{"compound": "Cd2SiS4", "space_group": "I-4, no. 82", "method": "DFT-r2SCAN", "density ρ [g/cm³]": 3.89, "energy relative to the most stable decomposition products [meV/atom]": 22, "cohesion energy [eV/atom]": 3.44}
{"compound": "ScNbGaC", "space_group": "P63mc, no. 186", "method": "DFT-r2SCAN", "density ρ [g/cm³]": 5.91, "energy relative to the most stable decomposition products [meV/atom]": 32, "cohesion energy [eV/atom]": 5.91, "total DOS at the Fermi energy [per eV per atom]": 0.27}
{"compound": "molybdenum tetrafluoride oxide (MoOF4)", "space_group": "I4, no. 79", "method": "r2SCAN+D4", "density ρ [g/cm³]": 3.80, "energy relative to the most stable decomposition products [meV/atom]": -36}
{"compound": "Pd5InP", "space_group": "P4/mmm, no. 123", "method": "DFT-PBEsol", "density ρ [g/cm³]": 10.59, "total DOS at the Fermi energy [per eV per atom]": 0.15}
{"compound": "LiI3", "space_group": "P42/m, no. 84", "method": "DFT-r2SCAN", "density ρ [g/cm³]": 3.55, "energy relative to the most stable decomposition products [meV/atom]": 30, "cohesion energy [eV/atom]": 2.00}
{"compound": "LuAc2CoO6", "space_group": "R-3, no. 148", "method": "r2SCAN+U", "density ρ [g/cm³]": 9.87}
{"compound": "Hg2AuNbF6", "space_group": "P-31m, no. 162", "method": "r2SCAN+rVV10", "density ρ [g/cm³]": 8.71, "energy relative to the most stable decomposition products [meV/atom]": 27, "cohesion energy [eV/atom]": 4.00, "total DOS at the Fermi energy [per eV per atom]": 0.07}
{"compound": "Ca2ScNbO6", "space_group": "R3, no. 146", "method": "DFT-r2SCAN", "density ρ [g/cm³]": 4.18, "energy relative to the most stable decomposition products [meV/atom]": 19, "cohesion energy [eV/atom]": 6.57}
{"compound": "Y2Ti3O9", "space_group": "P-3c1, no. 165", "method": "DFT-r2SCAN", "density ρ [g/cm³]": 4.69, "energy relative to the most stable decomposition products [meV/atom]": 78, "cohesion energy [eV/atom]": 6.92}
{"compound": "LuY(BO3)2", "space_group": "R-3", "method": "DFT-r2SCAN", "density ρ [g/cm³]": 5.48, "energy relative to the most stable decomposition products [meV/atom]": 22, "cohesion energy [eV/atom]": 7.12}
{"compound": "Th3HgC", "space_group": "Pm-3m, no. 221", "method": "DFT-r2SCAN", "density ρ [g/cm³]": 11.57, "cohesion energy [eV/atom]": 5.47, "total DOS at the Fermi energy [per eV per atom]": 0.674}
{"compound": "Ta4Ni3CuSi4", "space_group": "Pm, no. 6", "method": "DFT-r2SCAN", "density ρ [g/cm³]": 11.14, "cohesion energy [eV/atom]": 6.34, "total DOS at the Fermi energy [per eV per atom]": 0.436}
{"compound": "CaPd3Tl2", "space_group": "P6mm, no. 183", "method": "DFT-r2SCAN", "density ρ [g/cm³]": 9.92, "energy relative to the most stable decomposition products [meV/atom]": -15, "cohesion energy [eV/atom]": 3.56, "total DOS at the Fermi energy [per eV per atom]": 0.24}
{"compound": "Li2PbGeO4", "space_group": "I-42m, no. 121", "method": "DFT-r2SCAN", "density ρ [g/cm³]": 6.14, "energy relative to the most stable decomposition products [meV/atom]": 35, "cohesion energy [eV/atom]": 4.53}
{"compound": "Tl2InCrI6", "space_group": "R-3, no. 148", "method": "DFT-r2SCAN", "density ρ [g/cm³]": 5.44, "energy relative to the most stable decomposition products [meV/atom]": 48, "cohesion energy [eV/atom]": 2.39}
{"compound": "Ba2PtZnP2", "space_group": "P-6m2, no. 187", "method": "DFT-r2SCAN", "density ρ [g/cm³]": 6.66, "energy relative to the most stable decomposition products [meV/atom]": 79, "cohesion energy [eV/atom]": 4.03, "total DOS at the Fermi energy [per eV per atom]": 0.37}
{"compound": "BaMg2IrH8", "space_group": "R-3m, no. 166", "method": "r2SCAN+rVV10", "density ρ [g/cm³]": 4.95, "energy relative to the most stable decomposition products [meV/atom]": 71, "cohesion energy [eV/atom]": 3.11, "total DOS at the Fermi energy [per eV per atom]": 0.19}
{"compound": "ZnZr2N3", "space_group": "R3m, no. 160", "method": "r2SCAN+rVV10", "density ρ [g/cm³]": 6.60, "energy relative to the most stable decomposition products [meV/atom]": 70, "cohesion energy [eV/atom]": 6.09, "total DOS at the Fermi energy [per eV per atom]": 0.21}
{"compound": "inverse Heusler Fe2NiSi", "method": "DFT-r2SCAN", "density ρ [g/cm³]": 7.41, "energy relative to the most stable decomposition products [meV/atom]": 13, "cohesion energy [eV/atom]": 4.97, "total DOS at the Fermi energy [per eV per atom]": 0.43}
{"compound": "HoCu3Cl6", "space_group": "R3", "method": "DFT-r2SCAN", "density ρ [g/cm³]": 3.93, "energy relative to the most stable decomposition products [meV/atom]": 52}
{"compound": "ScAuGe", "space_group": "F-43m, no. 216", "method": "DFT-r2SCAN", "density ρ [g/cm³]": 8.62, "energy relative to the most stable decomposition products [meV/atom]": 11, "cohesion energy [eV/atom]": 4.55}
{"compound": "disodium dimolybdate (Na2Mo2O7)", "space_group": "Cmce, no. 64", "method": "r2SCAN+rVV10", "density ρ [g/cm³]": 3.79, "energy relative to the most stable decomposition products [meV/atom]": -11, "cohesion energy [eV/atom]": 5.33, "measured": "density = 3.53 g/cm³ (orthorhombic)"}
{"compound": "BaZrP2", "space_group": "R-3m, no. 166", "method": "DFT-r2SCAN", "density ρ [g/cm³]": 4.82, "energy relative to the most stable decomposition products [meV/atom]": 39, "cohesion energy [eV/atom]": 4.98, "total DOS at the Fermi energy [per eV per atom]": 0.12}
{"compound": "RbBaSb", "space_group": "P63/mmc", "method": "r2SCAN+rVV10", "density ρ [g/cm³]": 4.82, "energy relative to the most stable decomposition products [meV/atom]": -67, "cohesion energy [eV/atom]": 2.97}